Computed values

LDA gives carbon dioxide (CO2) (space group Pbcn, No. 60) (remark: doubtful: it includes the strain energy of another functional's geometry) an energy relative to the P42/mnm phase of 8.41 meV atom⁻¹.
r2SCAN+rVV10 predicts that carbon diselenide (CSe2) (space group Cmce, No. 64) (remark: doubtful: it includes the strain energy of another functional's geometry) has an energy relative to the P42/mnm phase of -22.40 meV atom⁻¹.